{"compound": "LaCa3Sr2Te6", "space_group": "C2/m, monoclinic", "method": "r2SCAN+rVV10", "N(EF) with SOC [per eV per atom]": 0.25}
{"compound": "Ir9ZrHf2", "space_group": "P4/mmm, tetragonal", "method": "r²SCAN", "N(EF) with SOC [per eV per atom]": 0.69, "SOC-corrected cohesive energy [eV atom⁻¹]": 7.09}
{"compound": "Hf3CrSe8", "space_group": "R-3m, rhombohedral", "method": "r2SCAN+rVV10", "N(EF) with SOC [per eV per atom]": 0.31}
{"compound": "NaTl2Cu2F7", "space_group": "I4/mmm", "method": "r²SCAN", "N(EF) with SOC [per eV per atom]": 0.15}